{"formula": "ordered Hg0.5Zn0.5S", "sg": "Cm, monoclinic", "xc": "r2SCAN", "shortest distance from Hg to its first shell of neighbours [Å]": 2.539, "longest distance from Hg to its first shell of neighbours [Å]": 2.574}
{"formula": "ordered Cd0.5Hg0.5Se0.25Te0.75", "sg": "Cm, monoclinic", "xc": "PBE", "shortest distance from Hg to its first shell of neighbours [Å]": 2.769, "longest distance from Hg to its first shell of neighbours [Å]": 2.861}
{"formula": "Hg2ZnTe3", "sg": "C2, monoclinic", "xc": "PBEsol", "shortest distance from Hg to its first shell of neighbours [Å]": 2.730, "longest distance from Hg to its first shell of neighbours [Å]": 2.737}
{"formula": "Li4HgGeO4", "sg": "C2/m, monoclinic", "xc": "PBEsol", "shortest distance from Hg to its first shell of neighbours [Å]": 2.006, "longest distance from Hg to its first shell of neighbours [Å]": 2.006}
{"formula": "Hg4Cr2As3I3", "sg": "Pm, monoclinic", "xc": "PBEsol", "shortest distance from Hg to its first shell of neighbours [Å]": 2.511, "longest distance from Hg to its first shell of neighbours [Å]": 3.326}
{"formula": "ordered Cd0.5Hg0.25Zn0.25Se", "sg": "Cm, monoclinic", "xc": "PBE", "shortest distance from Hg to its first shell of neighbours [Å]": 2.706, "longest distance from Hg to its first shell of neighbours [Å]": 2.720}
{"formula": "Hg5Se2Te3", "sg": "C2", "xc": "PBE", "shortest distance from Hg to its first shell of neighbours [Å]": 2.720, "longest distance from Hg to its first shell of neighbours [Å]": 2.887}
{"formula": "ordered Cd0.75Hg0.25S0.75Se0.25", "sg": "Pm, monoclinic", "xc": "PBEsol", "shortest distance from Hg to its first shell of neighbours [Å]": 2.536, "longest distance from Hg to its first shell of neighbours [Å]": 2.631}